DFT results

## CH7P7O4 (Pc)
HSE06+D3 results
mean first-shell distance at the P site: 1.634 angstrom

## C18H10Cl2P2 (P21/c)
HSE06+D3 results
mean first-shell distance at the P site: 1.419 angstrom